DFT results

| compound | symmetry | method | result |
|---|---|---|---|
| SnCr₂TeO₈ | Cmmm | r2SCAN+U | largest spin magnetic moment in an atom-centered sphere 2.42 Bohr magnetons |
| WMnCaSrO₆ | F4̄3m | r2SCAN+U | largest spin magnetic moment in an atom-centered sphere 4.13 Bohr magnetons |
| FeRu3 | Pmmn | r²SCAN | largest spin magnetic moment in an atom-centered sphere 2.75 Bohr magnetons |
| tantalite-(Mn) (Ta₂MnO₆) | - | r2SCAN+U | largest spin magnetic moment in an atom-centered sphere 4.13 Bohr magnetons; ΔE (lowest non-altermagnetic order minus lowest altermagnetic order) -4.7 meV per magnetic atom |
| Ga₂MnTi₈ | Immm | r²SCAN | largest spin magnetic moment in an atom-centered sphere 1.26 Bohr magnetons |
| FeSbO4 | I-4m2 | r2SCAN+U | largest spin magnetic moment in an atom-centered sphere 3.97 Bohr magnetons |
| BiCoIrO6 | P42nm | r2SCAN+U | largest spin magnetic moment in an atom-centered sphere 2.55 Bohr magnetons; ΔE (lowest non-altermagnetic order minus lowest altermagnetic order) -10 meV per magnetic atom |
| Ba2CeInS5 | Cmc21 | r2SCAN+rVV10 | largest spin magnetic moment in an atom-centered sphere 0.98 Bohr magnetons; ΔE (lowest non-altermagnetic order minus lowest altermagnetic order) -1.0 meV per magnetic atom |
| VCr₂InO₆ | R3 | r2SCAN+U | largest spin magnetic moment in an atom-centered sphere 2.45 Bohr magnetons |
| (NH₄)₂Fe₃(P₂O₇)₂·2H₂O | P2₁/c | r2SCAN+U+rVV10 | largest spin magnetic moment in an atom-centered sphere 3.52 Bohr magnetons; splitting between spin-up and spin-down bands averaged over the top 1 eV of filled states 0.001 eV; average spin splitting in the lowest 1 eV of unoccupied states 0.007 eV; ΔE (lowest non-altermagnetic order minus lowest altermagnetic order) 0.0 meV per magnetic atom |
| Ba4RhO6 | R-3c | r²SCAN | largest spin magnetic moment in an atom-centered sphere 0.51 Bohr magnetons; ΔE (lowest non-altermagnetic order minus lowest altermagnetic order) -2.6 meV per magnetic atom |
| PuGe₃ | Pm3̄m | r²SCAN | largest spin magnetic moment in an atom-centered sphere 4.86 Bohr magnetons |
| IrAcLiO₅ | C2/c | r²SCAN | largest spin magnetic moment in an atom-centered sphere 1.02 Bohr magnetons; ΔE (lowest non-altermagnetic order minus lowest altermagnetic order) -17 meV per magnetic atom |
| InPtPdNi | F4̄3m | r²SCAN | largest spin magnetic moment in an atom-centered sphere 0.70 Bohr magnetons |
| In₅Co₂Mg₄ | P2/m | r²SCAN | largest spin magnetic moment in an atom-centered sphere 1.61 Bohr magnetons |
| FeMo₄V₅ | P4/mmm | r²SCAN | largest spin magnetic moment in an atom-centered sphere 2.46 Bohr magnetons |
| MoBr₂Cl | Pmmn | r2SCAN+U+rVV10 | largest spin magnetic moment in an atom-centered sphere 2.12 Bohr magnetons; splitting between spin-up and spin-down bands averaged over the top 1 eV of filled states 0.019 eV; average spin splitting in the lowest 1 eV of unoccupied states 0.040 eV; ΔE (lowest non-altermagnetic order minus lowest altermagnetic order) 0.3 meV per magnetic atom |
| Ba4Pu3MoO12 | P-1 | r2SCAN+U | largest spin magnetic moment in an atom-centered sphere 3.51 Bohr magnetons |
| CeFrTe₂ | R3̄m | r2SCAN+rVV10 | largest spin magnetic moment in an atom-centered sphere 1.05 Bohr magnetons |
| SnZn₂Rh₄Mn | P4/mmm | r²SCAN | largest spin magnetic moment in an atom-centered sphere 3.95 Bohr magnetons |
| RuBi₂YO₈ | Cmmm | r²SCAN | largest spin magnetic moment in an atom-centered sphere 1.40 Bohr magnetons |
| CuSnS₂O₈ | P1̄ | r2SCAN+U | largest spin magnetic moment in an atom-centered sphere 0.78 Bohr magnetons |
| Mn₂Ca₂As₂N | I4/mmm | r²SCAN | largest spin magnetic moment in an atom-centered sphere 3.55 Bohr magnetons; ΔE (lowest non-altermagnetic order minus lowest altermagnetic order) -8.6 meV per magnetic atom |
| Ta₂FeSe₆ | C2/m | r2SCAN+rVV10 | largest spin magnetic moment in an atom-centered sphere 2.55 Bohr magnetons |